First-principles data

crystal	case	method	remark	result
the reaction CO2* → CO* + O* on Rh(211)	-	RPBE//rev-vdW-DF2	the reactant is unbound in this method, so this means little	activation barrier from the adsorbed reactant 0.57 eV
hydroxylated monoclinic HfO2(-111), with 2.3 terminal OH and 2.3 bridging OH per nm²	band of the bend of OH bonded to Hf and Zn (the lower in wavenumber of 2 such; one mode per cell) at the reacting site after the step O-H* + ZnEt2 → O-ZnEt* + C2H6, 1.3 nm² cell	r²SCAN+rVV10	the product may have lower forms	share of the named motion in the band 75 %
Ga2O3 in the amorphous phase	O atom (neighbours Ga at 1.91 Å (which has 4 O), Ga at 1.91 Å (4 O), Ga at 1.99 Å (5 O), Ga at 2.23 Å (5 O)), non-defective cell, melt-quench realization 3, spectrum broadened by 1 eV, photon energies calibrated using the experimental ZnO peak	r²SCAN with half a core hole	not checked against measurements; a learned potential made the glass	peak cross-section of the O K-edge absorption (1st of 3 peaks) 1.20 Mb; peak cross-section of the O K-edge absorption (2nd of 3 peaks) 1.24 Mb; peak cross-section of the O K-edge absorption (3rd of 3 peaks) 0.51 Mb
surface-bound CH on (210)-oriented TiSi (silicon termination, axial lengths b < c < a)	-	r²SCAN+rVV10//rev-vdW-DF2	the same calculation in rev-vdW-DF2 missed its lab check	formation energy (against CH4(g) and H2(g)) 1.28 eV
gaseous GeMe3(SMe)	name: (methanethiolato)trimethylgermane	ωB97M-V//ωB97X-D3(BJ)	-	change in the cation's energy on relaxing from the neutral's geometry -0.27 eV
Ge–H bond scission by OH⁻(aq) in the SiGe model cluster Ge(SiH3)(OH)2–H	3 additional explicit H₂O, etchant at 1 mol L⁻¹, associative reaction path	PBE0-D3(BJ)/SMD//B3LYP-D4	this method missed its lab check; the change with temperature is unreliable; ωB97M-V's barriers for Ge and SiGe are far above those from measured etch rates	log10 of the Eyring rate per bond in s⁻¹ (80 °C, 1 mol/L of etchant) -1.2
Be-Hf co-doped wurtzite AlN with 4.17% Be and 4.17% Hf on the cation sites	relaxed lattice parameters and positions (zero stress), one Al44Be2Hf2N48 SQS, no configurational averaging	r²SCAN+rVV10	-	volume per cation site 20.88 Å³; c/a ratio 1.594; mean internal parameter u 0.3826
hydroxylated wz-ZnO(0001) (5.6 μ-OH nm⁻²)	surface Zn atom (bonded to 3 O, and to N of the adsorbate; 0.7 Å below the adsorbate-free surface's top heavy atom) beside the adsorbed product of the step O-H* + Zr(NMe2)4 → O-Zr(NMe2)3* + HNMe2, adsorption density 0.92 nm⁻²	r²SCAN ΔSCF on r²SCAN+rVV10 geometries	its lab check passed, but had no case like this; the slab has an unscreened polarization field; the slab's own field lowers the top's lines by roughly 0.2 eV against the substrate's; its calibration, in a metal, may not carry over; the product may have lower forms	core-level Zn 2p3/2 binding energy (from the vacuum level of the adsorbate-free surface, calibrated to one measured line) 1024.07 eV